Calculated properties

NbSe2S2 [P-1] | r2SCAN+rVV10 | electron effective mass m*: 0.60 m₀
anti-Ruddlesden–Popper Ca4Bi2O | r2SCAN+rVV10 | electron effective mass m*: 0.26 m₀